crystal	case	theory	remark	magnitude of the relative cation–anion displacement along the surface normal in the middle of the slab [Å]
freestanding HfO₂ membrane with (010) faces and 3 cation layers, derived from the polar oIII polymorph (Pca2_1)	bulk polarization along c, pristine surfaces	r2SCAN+rVV10	not checked against measurements; it may have no barrier to the lower form; only metastable	0.014